First-principles data

The etch step *HfF2 + HF(g) → *HfF2-F + H (on 1 O) (HF splitting its H-F bond; once the site has reacted with 2 HF) on bare m-HfO2(001) surface (surface area of 1.06 nm² per cell) was studied in ωB97M-V//r2SCAN+rVV10 (remark: not checked against measurements; a barrierless path may exist; a higher saddle may lie on the way; a lower path may exist; the product is barely a minimum; the saddle covers only a later part of the step; the saddle covers only part of the step; the saddle may be that of another motion; the surface is metastable, as it has a lower form), where its reverse barrier equals 0.00 eV.

a Ge dangling bond back-bonded to three Si atoms near the SiO2/relaxed Si0.75Ge0.25(001) interface (0.5 Å into the Si0.75Ge0.25 from interface 2, total charge 0, reaction: Ge• + H2 → Ge-H + H) was studied in HISS (remark: one path at one site in one model; the end is hardly a minimum; the same calculation in HSE06 missed its lab check), where its reverse barrier equals 0.02 eV and its reaction energy equals 1.32 eV.